First-principles data

At the DFT (LDA) level, PdNiSi2 (space group Pmn2_1) shows an atomic volume of 13.0 Å3/atom.
According to PBE+D3(BJ), LiAgCl2 (space group R-3m) (uniaxially strained by -3% along [0001]) has an atomic volume of 18.7 Å3/atom.
According to DFT-PBEsol, Zr2Nb3N5 (space group R-3m) (at a pressure of 20 GPa) has an atomic volume of 10.4 Å3/atom.
At the DFT-PBE level, FeCuB8 (space group C2/m) shows an atomic volume of 7.9 Å3/atom.
At the DFT-PBEsol level, MgRhGe3 (space group I4mm) shows an atomic volume of 18.1 Å3/atom.
According to GFN1-xTB (tight binding), NbMoS2Se2 (space group P3m1) has an atomic volume of 17.9 Å3/atom.
At the PET-OMat-S (machine-learned potential) level, hexagonal Pd2Ge (space group P-62m) (under biaxial strain of +4.5% in the (10-10) plane) shows an atomic volume of 15.9 Å3/atom.
According to PBE+D3(BJ), Mo2VReS8 (space group P-6m2) has an atomic volume of 17.0 Å3/atom.